formula; symmetry; system; method; remark; result
cubic nickel monoaluminide; Pm-3m, cubic; Re randomly substituted for Ni, concentration 6% on the nickel sublattice, 2.8 per 100 sites overall; LDA on PBEsol geometries; -; electronic density of states at the Fermi energy, N(E_F) 0.41 states/(eV atom)
cubic copper; Fm-3m, cubic; Pd randomly substituted for Cu, N_defects/N_sites = 25.0/100; r2SCAN on PBEsol geometries; -; electronic density of states at the Fermi energy, N(E_F) 0.31 states/(eV atom)
cubic iridium; Fm-3m, cubic; W randomly substituted for Ir, N_defects/N_sites = 12.0/100; LDA on PBEsol geometries; -; electronic density of states at the Fermi energy, N(E_F) 0.81 states/(eV atom)
tetragonal titanium trialuminide; I4/mmm, tetragonal; freestanding 2.97 nm (112) film, D0₂₂ structure, 13 atomic layers; RPBE on rescaled r2SCAN geometries; functionals differ widely on its moments; electronic density of states at the Fermi energy, N(E_F) 0.521 states/(eV atom)
tetragonal Al3Hf; I4/mmm, tetragonal; freestanding 3.05 nm (112) film, D0₂₂ structure, 13 atomic layers; r2SCAN; -; electronic density of states at the Fermi energy, N(E_F) 0.336 states/(eV atom)
a-Ti72Si18O10; -; amorphized by a melt-quench cycle; LDA on PBEsol geometries; a learned potential made the glass; D(E_F) 0.97 states/(eV atom)
cubic platinum; Fm-3m, cubic; freestanding 1.13 nm (111) film, 5-atomic-layer slab, ordered F adsorption on the top side at a coverage of 7.5 × 10¹⁴ atoms/cm²; PBEsol; -; DOS(E_F) normalised by the number of atoms in the conductor 2.19 states/(eV atom)
cubic osmium monosilicide; Pm-3m, cubic; isolated [111] wire in vacuum, 0.94 nm in diameter,, modeled as a periodic Os14Si14 cell of 28 atoms; PBEsol + non-self-consistent spin-orbit coupling on rescaled r2SCAN geometries; -; electronic density of states at the Fermi energy, N(E_F) 0.850 states/(eV atom)
Rh; Fm-3m; free-standing 1.21 nm thick (110) film, 9 atomic layers, with 9.8 N atoms/nm² adsorbed in an ordered layer on the top face; r2SCAN; "magnetic here, unlike the bulk, perhaps spuriously; functionals differ widely on its moments"; DOS(E_F) normalised by the number of atoms in the conductor 1.46 states/(eV atom)
cubic cobalt disilicide; Fm-3m, cubic; C atoms randomly occupying interstitial sites, concentration of 5.8 per 100 lattice sites, initially placed at the site identified by a DFT search; PBEsol; the interstitials may not be on their most stable site; electronic density of states at the Fermi energy, N(E_F) 0.28 states/(eV atom)
hexagonal Al3Ir; P6_3/mmc, hexagonal; isolated [2-1-10] wire in vacuum, 1.6 nm in diameter,, modeled as a periodic Al42Ir14 cell of 56 atoms; r2SCAN; "partly reconstructed from the ideal cut; a slightly lower magnetic state may exist"; electronic density of states at the Fermi energy, N(E_F) 0.253 states/(eV atom)
orthorhombic dinickel silicide; Pnma, orthorhombic; freestanding 1.75 nm (001) film, 30 atomic layers thick, Ni surface and Si subsurface layers on each side, 0.64 Å apart before relaxation; RPBE on rescaled r2SCAN geometries; -; electronic density of states at the Fermi energy, N(E_F) 0.527 states/(eV atom)
cubic scandium trialuminide; Pm-3m, cubic; Ar randomly substituted for Sc, concentration 12% on the scandium sublattice, 2.9 per 100 sites overall; r2SCAN on PBEsol geometries; -; electronic density of states at the Fermi energy, N(E_F) 0.31 states/(eV atom)
cubic ScAl; Pm-3m, cubic; isolated [100] wire in vacuum, 1.52 nm in diameter,, modeled as a periodic Al16Sc16 cell of 32 atoms; r2SCAN; magnetic here, unlike the bulk, perhaps spuriously; electronic density of states at the Fermi energy, N(E_F) 0.503 states/(eV atom)
CuAl2; I4/mcm; randomly placed Ge atoms on Al sites, 11.9 per 100 lattice sites, or 18% of the Al sites; r2SCAN on PBEsol geometries; -; electronic density of states at the Fermi energy, N(E_F) 0.27 states/(eV atom)
amorphous W72N18O10; -; melt-quenched; LDA on PBEsol geometries; a learned potential made the glass; D(E_F) 0.54 states/(eV atom)
Ru2Si; Pnma; free-standing 0.61 nm diameter [010] nanowire, 9 atoms per repeat, as Ru6Si3; PBEsol on rescaled r2SCAN geometries; -; electronic density of states at the Fermi energy, N(E_F) 1.07 states/(eV atom)
Ru2Al3; I4/mmm; antisite disorder, long-range order parameter 0.90, where 1 is ordered and 0 random, begun with parallel moments; PBEsol; relaxed without spin; "electronic density of states at the Fermi energy, N(E_F) 0.34 states/(eV atom); energy per atom relative to the perfect crystal 0.082 eV atom⁻¹"
cubic OsAl; Pm-3m, cubic; isolated [100] wire in vacuum, 1.47 nm in diameter,, modeled as a periodic Al19Os19 cell of 38 atoms; r2SCAN; "magnetic here, unlike the bulk, perhaps spuriously; functionals differ widely on its moments"; electronic density of states at the Fermi energy, N(E_F) 0.687 states/(eV atom)
trigonal Cu2Al3; P-3m1, trigonal; isolated [2-1-10] wire in vacuum, 0.56 nm in diameter,, modeled as a periodic Al4Cu3 cell of 7 atoms; RPBE on rescaled r2SCAN geometries; -; electronic density of states at the Fermi energy, N(E_F) 0.277 states/(eV atom)
trigonal Pt2Al3; P-3m1, trigonal; isolated [10-10] wire in vacuum, 0.75 nm in diameter,, modeled as a periodic Al12Pt8 cell of 20 atoms; PBEsol on rescaled r2SCAN geometries; "partly reconstructed from the ideal cut; a lower structure may have been missed"; smeared DOS at E_F (Fermi level inside the gap) 0.222 states/(eV atom)
Co; Fm-3m; free-standing 0.99 nm diameter [110] nanowire, 18 atoms per repeat; r2SCAN on rescaled PBEsol geometries; a lower magnetic state may have been missed; electronic density of states at the Fermi energy, N(E_F) 0.788 states/(eV atom)
tetragonal tungsten disilicide; I4/mmm, tetragonal; freestanding 1.14 nm (110) film, 5-atomic-layer slab, ordered F adsorption on the top side at a coverage of 5.6 × 10¹⁴ atoms/cm²; RPBE on rescaled r2SCAN geometries; functionals differ widely on its moments; DOS(E_F) normalised by the number of atoms in the conductor 0.639 states/(eV atom)
Mo; Im-3m; randomly placed Pd atoms on Mo sites, 12.0 per 100 lattice sites; PBEsol; -; electronic density of states at the Fermi energy, N(E_F) 0.75 states/(eV atom)
W; Im-3m; randomly placed Ge atoms on W sites, 12.0 per 100 lattice sites; LDA on PBEsol geometries; -; electronic density of states at the Fermi energy, N(E_F) 0.47 states/(eV atom)
tetragonal ditantalum silicide; I4/mcm, tetragonal; freestanding 1.17 nm (101) film, 18 atomic layers thick, Ta surface and Si subsurface layers on each side, 0.34 Å apart before relaxation; PBEsol + non-self-consistent spin-orbit coupling on rescaled r2SCAN geometries; -; electronic density of states at the Fermi energy, N(E_F) 0.672 states/(eV atom)
orthorhombic nickel monosilicide; Pnma, orthorhombic; Nb randomly substituted for Ni, concentration 6% on the nickel sublattice, 3.1 per 100 sites overall; LDA on PBEsol geometries; -; electronic density of states at the Fermi energy, N(E_F) 0.33 states/(eV atom)
cubic hafnium nitride; Fm-3m, cubic; freestanding 1.69 nm (111) film, 13-layer slab, Hf-terminated on both sides; r2SCAN; "magnetic here, unlike the bulk, perhaps spuriously; functionals differ widely on its moments"; electronic density of states at the Fermi energy, N(E_F) 0.323 states/(eV atom)
CoSi; P213; randomly placed interstitial C atoms, 12.0 per 100 lattice sites, begun with parallel moments; LDA on PBEsol geometries; "the interstitials may not be on their most stable site; the lattice partly rebuilt itself on relaxing; a cell changed shape, which a film might not allow; not fully relaxed"; electronic density of states at the Fermi energy, N(E_F) 0.42 states/(eV atom)
orthorhombic titanium disilicide; Cmcm, orthorhombic; freestanding 2.25 nm (010) film, 16 atomic layers thick, Si surface and Ti subsurface layers on each side, 1.99 Å apart before relaxation; r2SCAN; -; electronic density of states at the Fermi energy, N(E_F) 0.379 states/(eV atom)
hexagonal niobium disilicide; P6_222, hexagonal; freestanding 1.13 nm (10-11) film, 29-layer slab, Si-terminated on both sides, outermost Si–Si interlayer spacing 0.67 Å before relaxation; PBEsol on rescaled r2SCAN geometries; partly reconstructed from the ideal cut; electronic density of states at the Fermi energy, N(E_F) 0.345 states/(eV atom)
hexagonal tantalum nitride; P-6m2, hexagonal; isolated [2-1-10] wire in vacuum, 1.56 nm in diameter,, modeled as a periodic Ta26N26 cell of 52 atoms; RPBE on rescaled r2SCAN geometries; -; electronic density of states at the Fermi energy, N(E_F) 0.319 states/(eV atom)